{"formula": "monoclinic O2Zr", "case": "N–Sc defect pair (NO–ScZr), charge +1, spin 1/2, on the O site with 3 Zr at a mean 2.09 Å, about C1 symmetry, nucleus: Zr with 6 O at 2.06 to 2.27 Å and 1 N at 2.25 Å, 2.25 Å from the atom with the most spin", "xc": "DD-PBE0 on HSE06 geometries", "remark": "the isotropic part lacks core polarization", "axial hyperfine parameter b of ⁹¹Zr (defined by A∥ = a + 2b) [MHz]": 0.77}